initially clean Al(111) with 4.8 Br atoms added per nm², recoil ejection of AlBr from the surface, kick along the outward normal to the group AlBr as a whole with ligands that it shared with its neighbours, which has 7 Al-Al and 1 Br-Al bonds to the surface and whose Al lies 3.38 Å below the highest atom, 0.83 nm² cell at 0 K, one trajectory after a recoil of 3.276 eV; r2SCAN molecular dynamics; m(AlBr) within the atomic spheres at t = 23.26 fs 0.00 Bohr magnetons; m(AlBr) within the atomic spheres at t = 46.64 fs 0.00 Bohr magnetons; m(AlBr) within the atomic spheres at t = 73.91 fs 0.00 Bohr magnetons; m(AlBr) within the atomic spheres at t = 101.18 fs 0.00 Bohr magnetons; m(AlBr) within the atomic spheres at t = 140.14 fs 0.00 Bohr magnetons; m(AlBr) within the atomic spheres at t = 186.89 fs 0.00 Bohr magnetons